| formula | case | functional | remark | O 1s XPS binding energy shift (initial-state approximation) referenced to the mean of all O sites in the defect-free film [eV] | initial-state ΔBE(O 1s) vs. the same atom without the defect [eV] |
|---|---|---|---|---|---|
| amorphous mixed oxide of indium, gallium and zinc in the atomic proportions 2:1:3 | O atom (bonded to 1 In and 3 Zn; 2.68 Å from the defect) at an O vacancy with one H 2.2 Å away (charge -1; as H on metal; the missing O was bonded to 1 Ga and 2 Zn; the metals nearest to the vacant site are In at 1.6 Å, In at 1.8 Å, Ga at 2.5 Å, Zn at 2.6 Å and Zn at 3.2 Å) | r²SCAN | not checked against measurements; a learned potential made the glass; the structure isn't a minimum in HSE06; metals trap two of the electrons, and in HSE06 such forms are almost never as stable as charge +1; includes a lasting rearrangement of the glass; without the cell's charged background, about 0.2 eV higher per unit of positive charge; with the core hole its sign may differ | 0.06 | 0.13 |
| amorphous indium-gallium oxide (1:2 In:Ga) | O atom (bonded to 1 In and 2 Ga; 2.43 Å from the defect) at an O vacancy holding one H (charge +1; as H on metal; the missing O was bonded to 2 In and 2 Ga; nearest metals Ga at 1.9 Å, In at 2.1 Å, In at 2.3 Å, Ga at 2.5 Å and Ga at 3.7 Å) | r²SCAN | not checked against measurements; a learned potential made the glass; the structure isn't a minimum in HSE06; without the cell's charged background, about 0.2 eV higher per unit of positive charge; with the core hole its sign may differ | 0.44 | 0.47 |
| amorphous gallium-zinc oxide (2:1 Ga:Zn) | O atom (bonded to 1 Ga and 2 Zn; 3.97 Å from the defect) at interstitial H (charge +1; as a hydroxyl; nearest metals Ga at 2.3 Å, Ga at 2.4 Å, Ga at 2.6 Å, Zn at 2.6 Å and Zn at 3.0 Å) | r²SCAN | not checked against measurements; a learned potential made the glass; without the cell's charged background, about 0.2 eV higher per unit of positive charge; with the core hole its sign may differ | -0.51 | -0.08 |
| amorphous mixed oxide of indium, gallium and zinc in the atomic proportions 5:1:6 | O atom (bonded to 2 In and 1 Zn; 2.92 Å from the defect) at interstitial H (charge +1; as a hydroxyl; nearest metals Ga at 2.4 Å, In at 2.6 Å, Zn at 2.9 Å, In at 3.1 Å and In at 3.2 Å) | r²SCAN | not checked against measurements; a learned potential made the glass; without the cell's charged background, about 0.2 eV higher per unit of positive charge; with the core hole its sign may differ | 0.28 | -0.14 |
| amorphous Ga-Zn oxide (Ga:Zn = 1:5) | O atom (bonded to 4 Zn; 3.59 Å from the defect) (the higher in shift of 2 such) at interstitial H (charge -1; as a hydroxyl; nearest metals Zn at 2.3 Å, Zn at 2.5 Å, Zn at 2.8 Å, Zn at 3.0 Å and Zn at 3.4 Å) | r²SCAN | not checked against measurements; a learned potential made the glass; metals trap two of the electrons, and in HSE06 such forms are almost never as stable as charge +1; includes a lasting rearrangement of the glass; without the cell's charged background, about 0.2 eV higher per unit of positive charge; with the core hole its sign may differ | -0.14 | 0.11 |
| amorphous indium-gallium oxide (1:5 In:Ga) | O atom (of a hydroxyl; neighbours Ga at 1.84 Å (which has 4 O), In at 2.15 Å (6 O); H at 0.987 Å; 0.99 Å from the defect) at interstitial H (charge +1; as a hydroxyl; nearest metals Ga at 2.2 Å, Ga at 2.5 Å, In at 2.6 Å, Ga at 2.8 Å and Ga at 3.0 Å) | r²SCAN | not checked against measurements; a learned potential made the glass; without the cell's charged background, about 0.2 eV higher per unit of positive charge; with the core hole its sign may differ | 0.78 | 1.20 |
| amorphous indium-gallium oxide (1:1 In:Ga) | O atom (bonded to 2 In and 1 Ga; to 2 In and 2 Ga without the defect; 3.01 Å from the defect) at interstitial H (charge +1; as a hydroxyl; nearest metals In at 2.5 Å, Ga at 2.7 Å, In at 2.7 Å, In at 2.8 Å and Ga at 2.9 Å) | r²SCAN | not checked against measurements; a learned potential made the glass; without the cell's charged background, about 0.2 eV higher per unit of positive charge; with the core hole its sign may differ | -0.10 | -0.20 |
| amorphous mixed oxide of indium, gallium and zinc in the atomic proportions 1:1:2 | O atom (bonded to 2 In and 1 Zn; 3.96 Å from the defect) at interstitial H (charge -1; as a hydroxyl; nearest metals Zn at 2.5 Å, Zn at 2.5 Å, Zn at 2.7 Å, Ga at 2.8 Å and In at 3.1 Å) | r²SCAN | not checked against measurements; a learned potential made the glass; it may ionize in a larger cell; metals trap two of the electrons, and in HSE06 such forms are almost never as stable as charge +1; includes a lasting rearrangement of the glass; without the cell's charged background, about 0.2 eV higher per unit of positive charge; with the core hole its sign may differ | -0.98 | -0.04 |
| amorphous mixed oxide of indium, gallium and zinc in the atomic proportions 4:1:1 | O atom (bonded to 2 In and 1 Zn; 3.07 Å from the defect) at an O vacancy holding one H (charge -1; as H on metal; the missing O was bonded to 3 In and 1 Zn; nearest metals In at 1.9 Å, Zn at 2.2 Å, In at 2.3 Å, In at 2.5 Å and Ga at 3.2 Å) | r²SCAN | not checked against measurements; a learned potential made the glass; it may ionize in a larger cell; metals trap two of the electrons, and in HSE06 such forms are almost never as stable as charge +1; without the cell's charged background, about 0.2 eV higher per unit of positive charge; with the core hole its sign may differ | -0.66 | 0.11 |
| amorphous mixed oxide of indium, gallium and zinc in the atomic proportions 2:3:1 | O atom (bonded to 2 In and 2 Zn; 3.16 Å from the defect) at an O vacancy (charge +2; the missing O was bonded to 2 Ga and 1 Zn; nearest metals Ga at 1.7 Å, Ga at 2.3 Å, Zn at 2.5 Å, Ga at 3.4 Å and Zn at 3.7 Å) | r²SCAN | not checked against measurements; a learned potential made the glass; includes a lasting rearrangement of the glass; without the cell's charged background, about 0.2 eV higher per unit of positive charge; with the core hole its sign may differ | -0.16 | 0.12 |
| am-In₂O₃ | O atom (bonded to 3 In; 2.57 Å from the defect) at interstitial H (charge -1; as H on metal; nearest metals In at 1.9 Å, In at 2.0 Å, In at 2.8 Å, In at 3.0 Å and In at 3.3 Å) | r²SCAN | not checked against measurements; a learned potential made the glass; usually not the lowest form at this charge; without the cell's charged background, about 0.2 eV higher per unit of positive charge; with the core hole its sign may differ | -0.37 | 0.04 |
| amorphous gallium-zinc oxide (5:1 Ga:Zn) | O atom (bonded to 3 Ga; 3.07 Å from the defect) at an O vacancy (charge +2; the missing O was bonded to 2 Ga and 1 Zn; nearest metals Ga at 1.6 Å, Ga at 2.4 Å, Zn at 2.8 Å, Ga at 3.4 Å and Ga at 3.6 Å) | r²SCAN | not checked against measurements; a learned potential made the glass; without the cell's charged background, about 0.2 eV higher per unit of positive charge; with the core hole its sign may differ | 0.20 | 0.31 |
| amorphous mixed oxide of indium, gallium and zinc in the atomic proportions 1:1:4 | O atom (bonded to 1 In and 3 Zn; to 2 In and 2 Zn without the defect; 3.55 Å from the defect) at interstitial H (charge -1; as a hydroxyl; nearest metals Ga at 2.4 Å, Ga at 2.6 Å, Ga at 2.6 Å, Zn at 2.7 Å and Zn at 2.8 Å) | r²SCAN | not checked against measurements; a learned potential made the glass; it may ionize in a larger cell; metals trap two of the electrons, and in HSE06 such forms are almost never as stable as charge +1; includes a lasting rearrangement of the glass; without the cell's charged background, about 0.2 eV higher per unit of positive charge; with the core hole its sign may differ | -0.34 | 0.31 |
| amorphous InGaZnO4 | O atom (bonded to 1 In, 1 Ga and 2 Zn; to 1 In, 1 Ga and 1 Zn without the defect; 2.89 Å from the defect) at an O vacancy with one H 2.1 Å away (charge -1; as H on metal; the missing O was bonded to 1 Ga and 2 Zn; the metals nearest to the vacant site are Zn at 1.4 Å, Ga at 1.6 Å, Zn at 2.8 Å, Zn at 3.4 Å and Zn at 3.6 Å) | r²SCAN | not checked against measurements; a learned potential made the glass; metals trap two of the electrons, and in HSE06 such forms are almost never as stable as charge +1; without the cell's charged background, about 0.2 eV higher per unit of positive charge; with the core hole its sign may differ | -0.49 | 0.30 |
| amorphous indium-zinc oxide (2:1 In:Zn) | O atom (bonded to 4 In; 3.53 Å from the defect) (the higher in shift of 2 such) at interstitial H (charge +1; as a hydroxyl; nearest metals In at 2.6 Å, In at 2.7 Å, In at 2.8 Å, In at 2.9 Å and In at 3.0 Å) | r²SCAN | not checked against measurements; a learned potential made the glass; without the cell's charged background, about 0.2 eV higher per unit of positive charge; with the core hole its sign may differ | 0.40 | 0.16 |
| amorphous In-Zn oxide (In:Zn = 1:2) | O atom (bonded to 2 In and 2 Zn; 2.45 Å from the defect) at an O vacancy with one H 2.9 Å away (charge -1; as H on metal; the missing O was bonded to 1 In and 3 Zn; the metals nearest to the vacant site are Zn at 1.5 Å, Zn at 1.6 Å, Zn at 1.9 Å, In at 2.7 Å and In at 2.9 Å) | r²SCAN | not checked against measurements; a learned potential made the glass; metals trap two of the electrons, and in HSE06 such forms are almost never as stable as charge +1; without the cell's charged background, about 0.2 eV higher per unit of positive charge; with the core hole its sign may differ | -0.34 | -0.35 |
| amorphous gallium-zinc oxide (1:2 Ga:Zn) | O atom (bonded to 1 Ga and 2 Zn; 3.45 Å from the defect) at interstitial H (charge -1; as H on metal; nearest metals Zn at 1.6 Å, Zn at 1.7 Å, Zn at 2.0 Å, Zn at 2.7 Å and Zn at 3.4 Å) | r²SCAN | not checked against measurements; a learned potential made the glass; usually not the lowest form at this charge; without the cell's charged background, about 0.2 eV higher per unit of positive charge; with the core hole its sign may differ | -0.41 | -0.12 |
| amorphous indium-zinc oxide (1:3 In:Zn) | O atom (bonded to 3 In and 1 Zn; 3.76 Å from the defect) at interstitial H (charge -1; as H on metal; nearest metals Zn at 1.7 Å, In at 1.9 Å, Zn at 2.2 Å, In at 2.5 Å and Zn at 2.9 Å) | r²SCAN | not checked against measurements; a learned potential made the glass; usually not the lowest form at this charge; without the cell's charged background, about 0.2 eV higher per unit of positive charge; with the core hole its sign may differ | 0.09 | -0.07 |
| amorphous In-Zn oxide (In:Zn = 5:1) | O atom (bonded to 2 In and 2 Zn; 3.19 Å from the defect) at an O vacancy (charge +2; the missing O was bonded to 2 In and 1 Zn; nearest metals Zn at 2.3 Å, In at 2.3 Å, In at 2.5 Å, Zn at 3.0 Å and Zn at 3.1 Å) | r²SCAN | not checked against measurements; a learned potential made the glass; without the cell's charged background, about 0.2 eV higher per unit of positive charge; with the core hole its sign may differ | -0.47 | 0.21 |
| amorphous indium-zinc oxide (1:1 In:Zn) | O atom (bonded to 3 In and 1 Zn; 2.95 Å from the defect) at interstitial H (charge -1; as H on metal; nearest metals Zn at 1.6 Å, In at 2.0 Å, In at 2.7 Å, Zn at 2.7 Å and Zn at 2.8 Å) | r²SCAN | not checked against measurements; a learned potential made the glass; usually not the lowest form at this charge; includes a lasting rearrangement of the glass; without the cell's charged background, about 0.2 eV higher per unit of positive charge; with the core hole its sign may differ | 0.18 | 0.11 |
| amorphous mixed oxide of indium, gallium and zinc in the atomic proportions 3:2:1 | O atom (bonded to 2 In, 1 Ga and 1 Zn; 3.12 Å from the defect) at interstitial H (charge -1; as a hydroxyl; nearest metals Zn at 2.4 Å, Zn at 2.6 Å, Ga at 2.7 Å, In at 2.7 Å and In at 3.0 Å) | r²SCAN | not checked against measurements; a learned potential made the glass; metals trap two of the electrons, and in HSE06 such forms are almost never as stable as charge +1; includes a lasting rearrangement of the glass; without the cell's charged background, about 0.2 eV higher per unit of positive charge; with the core hole its sign may differ | 0.53 | -0.01 |
| amorphous mixed oxide of indium, gallium and zinc in the atomic proportions 1:2:1 | O atom (bonded to 1 In and 3 Zn; 3.51 Å from the defect) at an O vacancy holding one H (charge +1; as H on metal; the missing O was bonded to 1 In, 1 Ga and 1 Zn; nearest metals Ga at 1.8 Å, Zn at 2.3 Å, In at 2.6 Å, Ga at 3.2 Å and Zn at 3.3 Å) | r²SCAN | not checked against measurements; a learned potential made the glass; without the cell's charged background, about 0.2 eV higher per unit of positive charge; with the core hole its sign may differ | 0.93 | 0.38 |
| amorphous Ga-Zn oxide (Ga:Zn = 1:1) | O atom (bonded to 1 Ga and 2 Zn; 3.28 Å from the defect) at an O vacancy holding two H (charge +2; as one H on metal and a hydroxyl; the missing O was bonded to 2 Ga and 1 Zn; nearest metals Zn at 1.7 Å, Ga at 1.8 Å, Ga at 3.0 Å, Ga at 3.1 Å and Ga at 3.6 Å) | r²SCAN | not checked against measurements; a learned potential made the glass; includes a lasting rearrangement of the glass; without the cell's charged background, about 0.2 eV higher per unit of positive charge; with the core hole its sign may differ | -0.81 | -0.07 |
| am-Ga₂O₃ | O atom (bonded to 3 Ga; 2.44 Å from the defect) at an O vacancy with one H 2.6 Å away (charge -1; as H on metal; the missing O was bonded to 4 Ga; the metals nearest to the vacant site are Ga at 1.5 Å, Ga at 1.8 Å, Ga at 2.3 Å, Ga at 2.3 Å and Ga at 3.3 Å) | r²SCAN | not checked against measurements; a learned potential made the glass; metals trap two of the electrons; without the cell's charged background, about 0.2 eV higher per unit of positive charge; with the core hole its sign may differ | 0.12 | 0.33 |